N on O's site in a stack of monoclinic HfO2(010) between TiN(001) electrodes with 7.5 more O per nm² (4.5 Å from the electrode's outer plane at interface 1, in the monoclinic HfO2, at a site bonded to 3 Hf, 9.4×10¹³ per cm²) was studied in LAK (remark: one site in one model), where its q at E$_F$ of the electrode equals -1 e, its number of electrons the electrode gains from the defect, from Bader analysis equals -0.35 and its Bader charge of the N atom equals -1.75 e.